First-principles data

## monoclinic HfO2 (space group P21/c), Lu on Hf's site next to interstitial Cu, charge +1, spin 1/2, about C1 symmetry, nucleus: Hf with 7 O at 2.05 to 2.24 Å and 1 Cu at 2.55 Å, 2.55 Å from the atom with the most spin
PBEsol on HSE06 geometries results
atomic spin population (Voronoi partitioning): -0.005 electrons

## 4H-SiC, sulfur-oxygen pair (SC–OC), 4H polytype, charge +1, spin 1/2, on the hexagonal site of C and the hexagonal site of C, about C1 symmetry, nucleus: Si with 1 O at 1.87 Å, 2 C at 1.88 to 1.89 Å, 1 Si at 2.39 Å and 1 S at 2.48 Å, 3.1 Å from the atom with the most spin
DD-PBE0 on HSE06 geometries results
remark: probably depends on the cell's size; sensitive to the k-mesh
atomic spin population (Voronoi partitioning): 0.047 electrons